a-InGaZnO<sub>4</sub> at a low density of 4.75 g/cm³, O atom (bonded to 1 In, 1 Ga and 1 Zn at 1.85 to 2.16 Å), defect-free, quenched sample 2 by LAK on r²SCAN geometries (remark: such values missed their lab check; a learned potential made the glass) → C_Q(¹⁷O) 4.62 MHz